Calculated properties

formula & symmetry & system & functional & remark & formation energy E_f [eV] \\
\hline
Mg3IrCu2 & P-3m1 & neutral Mg vacancy (V(Mg)) (next to 7 Cu, 1 Ir and 6 Mg), 48-atom supercell, elemental reference states & PBEsol & - & 1.1 \\
Pb2SSe & Pm & neutral Pb vacancy (V(Pb)) (site 1 of 6), 24-atom supercell, elemental reference states & PBEsol & doubtful & 2.2 \\
Mg3Pb5S7Se & Cm & neutral S vacancy (V(S)) (site 5 of 7), 48-atom supercell, elemental reference states & PBEsol & - & 3.5 \\
Sc4BiSb2 & I-42d & neutral Sb vacancy (V(Sb)), 28-atom supercell, elemental reference states & PBEsol & - & 3.7 \\